First-principles data

Within HSE06, Au2 Ni1 O6 Zn1 (#15) is found to have a theoretical band gap of 0.00 eV.
Within HSE06, Ge1 O12 Te3 Tl2 (#166) is found to have a theoretical band gap of 2.69 eV.
S3 Sc4 Si1 (#139) was studied in HSE06, where its theoretical band gap equals 0.00 eV.
Within HSE06, C1 Eu2 Ge1 O7 (#2) is found to have a theoretical band gap of 2.75 eV.
K2 Np1 S6 Sc2 (#12) was studied in HSE06, where its theoretical band gap equals 2.92 eV.
Within r2SCAN, Cu2 Gd1 Ho1 O4 (#164) (remark: 4f levels left out) is found to have a theoretical band gap of 2.96 eV.
Within r2SCAN+rVV10, Be(NO3)2·4H2O (#122) is found to have a theoretical band gap of 4.16 eV.
Ba1 In2 La2 S7 (#55) was studied in HSE06, where its theoretical band gap equals 2.24 eV.
Ag2 As1 Cu1 S4 (#82) was studied in HSE06, where its theoretical band gap equals 1.34 eV.
Within HSE06, Ba1 Cu4 Se4 (#87) is found to have a theoretical band gap of 0.00 eV.
AgPtF5 (C2/c) was studied in HSE06, where its theoretical band gap equals 1.75 eV.
Within HSE06, Ga1 Ge2 Li5 O8 (#4) is found to have a theoretical band gap of 5.04 eV.
LiVO(PO4) (Pnma) was studied in HSE06, where its theoretical band gap equals 3.40 eV.
Within r2SCAN, Ga1 Mg1 Ni1 (#74) is found to have a theoretical band gap of 0.00 eV.
Within HSE06, Hg3 Se1 Te2 (#44) is found to have a theoretical band gap of 0.00 eV.
Hf2TiN3 (Immm) was studied in HSE06, where its theoretical band gap equals 0.00 eV.
H1 S1 Sm1 (#187) was studied in HSE06 (remark: 4f levels left out), where its theoretical band gap equals 2.48 eV.
Within r2SCAN+rVV10, Ag2 Ba1 S3 Sn1 Te1 (#1) is found to have a theoretical band gap of 0.79 eV.
Ba2 O5 Os1 Rb1 (#71) was studied in HSE06, where its theoretical band gap equals 2.59 eV.
Cs4 P3 (#63) was studied in HSE06, where its theoretical band gap equals 0.85 eV.
Within r2SCAN+rVV10, At2 Br3 Tl5 (#12) is found to have a theoretical band gap of 1.98 eV.
Ba2 Mg12 Si7 (#174) was studied in HSE06, where its theoretical band gap equals 0.18 eV.
Within r2SCAN, La1 Mg1 Y1 (#107) is found to have a theoretical band gap of 0.00 eV.
Al1 Ga1 Rb2 Se4 (#70) was studied in HSE06, where its theoretical band gap equals 3.30 eV.
Within HSE06, Cs1 Cu1 S2 Te1 Zr1 (#63) is found to have a theoretical band gap of 0.39 eV.
Na3Sr2YbSb2As (Amm2) was studied in HSE06, where its theoretical band gap equals 1.55 eV.
Mn3 Si2 Y1 (#191) was studied in r2SCAN, where its theoretical band gap equals 0.00 eV.
Br13 Cd3 Cs7 (#140) was studied in HSE06, where its theoretical band gap equals 4.24 eV.
B3 BeS was studied in HSE06, where its theoretical band gap equals 4.09 eV. Experimentally, it has a band gap of 5.5 eV.
rhombohedral Th2Fe7 (#166) was studied in r2SCAN, where its theoretical band gap equals 0.00 eV.
Br5 Cl1 Cu6 (#156) was studied in r2SCAN+rVV10, where its theoretical band gap equals 1.35 eV.
Cl5 Ga1 Pa1 (#15) was studied in HSE06, where its theoretical band gap equals 3.29 eV.